{"compound": "Pb4SSeTe2", "space_group": "Cm", "system": "(010) surface, 11.0 Å film", "method": "sX-LDA", "calculated E_g^dir [eV]": 0.889}